formula & method & remark & cross-layer diffusion barrier from the global-minimum site [eV] \\
\hline
one Ni atom on free-standing pristine monolayer GaS & rev-vdW-DF2 on r2SCAN+rVV10 geometries & not checked against measurements & 1.60 \\
single Al atom on freestanding graphene with a double vacancy & r2SCAN+rVV10 & not checked against measurements; leaving the opening costs more & 3.76 \\
one V atom on a free-standing octahedral (1T) SnS$_2$ monolayer missing one S atom from its upper face & rev-vdW-DF2 on r2SCAN+rVV10 geometries & not checked against measurements; assumes that the spin changes freely & 2.85 \\
one Zn atom on a free-standing octahedral (1T) PtS$_2$ monolayer missing one S atom from the upper face and a nearest S atom from the lower face & RPBE on r2SCAN+rVV10 geometries & not checked against measurements; the empty opening is metastable & 1.36 \\
one Nb atom on free-standing monolayer h-BN with an isolated B vacancy, rim-substituted by 3 O atoms & RPBE on r2SCAN+rVV10 geometries & not checked against measurements; assumes that the spin changes freely & 1.73 \\
lone palladium atom on a free-standing one-layer InSe membrane with one missing Se atom in the top face & r2SCAN+rVV10 & not checked against measurements & 2.25 \\
one Ir atom on free-standing pristine monolayer 1T-PtS2 & RPBE on r2SCAN+rVV10 geometries & not checked against measurements & 3.10 \\
one Sc atom on free-standing pristine monolayer 1H-MoTe2 & r2SCAN+rVV10 & not checked against measurements; assumes that the spin changes freely & 2.51 \\
lone lithium adatom on suspended monolayer 1H-MoS$_2$ with a molybdenum monovacancy & HSE06+rVV10 on r2SCAN+rVV10 geometries & not checked against measurements; leaving the opening costs more & 0.67 \\
one Ta atom on a perfect hexagonal SiO$_2$ bilayer sheet without a substrate & RPBE on r2SCAN+rVV10 geometries & not checked against measurements; a lower path may be missing; assumes that the spin changes freely & 2.99 \\
lone bismuth adatom on suspended monolayer 1H-WS$_2$ with a tungsten monovacancy & HSE06+rVV10 on r2SCAN+rVV10 geometries & not checked against measurements; leaving the opening costs more & 2.42 \\
one Re atom on free-standing graphene with a six-atom hole (one ring) whose 6 rim atoms are replaced by O & r2SCAN+rVV10 & not checked against measurements; a lower state that displaces an atom of the sheet isn't counted & 2.39 \\
single W atom on freestanding pristine monolayer 1H-MoTe$_2$ & rev-vdW-DF2 on r2SCAN+rVV10 geometries & not checked against measurements; assumes that the spin changes freely & 4.42 \\
one Mn atom on free-standing monolayer 1H-MoTe2 with two Te vacancies, one in each face and as close as they can be & RPBE on r2SCAN+rVV10 geometries & not checked against measurements; assumes that the spin changes freely; leaving the opening costs more & 0.98 \\
one Mo atom on a free-standing octahedral (1T) ZrS$_2$ monolayer missing one S atom from the upper face and a nearest S atom from the lower face & r2SCAN+rVV10 & not checked against measurements; may not be converged; the empty opening is metastable; assumes that the spin changes freely & 1.35 \\
one Mo atom on a free-standing octahedral (1T) SnS$_2$ monolayer missing one S atom from its upper face & rev-vdW-DF2 on r2SCAN+rVV10 geometries & not checked against measurements; the highest hop lies on one face, not in the crossing & 3.17 \\
one Cd atom on free-standing graphene with a trivacancy & rev-vdW-DF2 on r2SCAN+rVV10 geometries & not checked against measurements; leaving the opening costs more; this method shows no barrier at that structure & -0.01 \\
single Hf atom on freestanding pristine monolayer 1H-MoSe$_2$ & HSE06+rVV10 on r2SCAN+rVV10 geometries & not checked against measurements; the top is a crossing of two electronic states; a lower path may be missing; the highest hop lies on one face, not in the crossing; assumes that the spin changes freely; a lower state that displaces an atom of the sheet isn't counted & 2.41 \\
one Ir atom on a perfect hexagonal SiO$_2$ bilayer sheet without a substrate & rev-vdW-DF2 on r2SCAN+rVV10 geometries & not checked against measurements; the top is a crossing of two electronic states; assumes that the spin changes freely & 1.62 \\
one Mn atom on free-standing graphene with a divacancy whose 4 rim atoms are each terminated by one H & r2SCAN+rVV10 & not checked against measurements; assumes that the spin changes freely & 0.79 \\
Co on free-standing pristine 1L 1H-WSe$_2$ under +2% biaxial strain (tensile) & r2SCAN+rVV10 & not checked against measurements & 0.97 \\
single Pd atom on a pristine 2D GaS sheet, one monolayer thick and freestanding & RPBE on r2SCAN+rVV10 geometries & not checked against measurements & 1.58 \\
one Pd atom on a free-standing octahedral (1T) TiS$_2$ monolayer missing one S atom from the upper face and a nearest S atom from the lower face & r2SCAN+rVV10 & not checked against measurements; the empty opening is metastable; assumes that the spin changes freely & 0.58 \\
lone manganese atom on a free-standing one-layer GaS membrane with one missing S atom in the top face & rev-vdW-DF2 on r2SCAN+rVV10 geometries & not checked against measurements; leaving the opening costs more & 2.60 \\
one W atom on free-standing monolayer 1T-PtSe2 with one Se vacancy in the upper face & r2SCAN+rVV10 & not checked against measurements; may not be converged; assumes that the spin changes freely; a lower state that displaces an atom of the sheet isn't counted & 3.31 \\
one Sr atom on a free-standing octahedral (1T) SnS$_2$ monolayer missing one S atom from its upper face & r2SCAN+rVV10 & not checked against measurements; the highest hop lies on one face, not in the crossing & 1.96 \\
one Hf atom on a free-standing octahedral (1T) PtS$_2$ monolayer missing one S atom from its upper face & rev-vdW-DF2 on r2SCAN+rVV10 geometries & not checked against measurements; assumes that the spin changes freely; a lower state that displaces an atom of the sheet isn't counted; a site away from the opening is lower & 3.43 \\
lone antimony adatom on suspended monolayer 1H-TaS$_2$ with a tantalum monovacancy & r2SCAN+rVV10 on rev-vdW-DF2 geometries & not checked against measurements; leaving the opening costs more; noisy, as this method makes the sheet falsely magnetic & 1.27 \\
isolated Ru atom on a suspended pristine 1T-PtSe$_2$ monolayer & RPBE on r2SCAN+rVV10 geometries & not checked against measurements; may not be converged & 1.40 \\
one W atom on free-standing pristine monolayer GaSe & r2SCAN+rVV10 & not checked against measurements; the top is a crossing of two electronic states & 3.56 \\
single Fe atom on freestanding h-BN monolayer with a 21.8° tilt grain boundary of pentagon-heptagon (5-7) pairs containing N-N bonds & RPBE on r2SCAN+rVV10 geometries & not checked against measurements & 2.44 \\
isolated Al atom on a suspended pristine 1T-PtSe$_2$ monolayer & HSE06+rVV10 on r2SCAN+rVV10 geometries & not checked against measurements; may not be converged & 2.13 \\